* Mn4Si7 in P-4c2, (104) surface: r2SCAN (remark: may be polar) surface energy per unit area 1.96 J/m²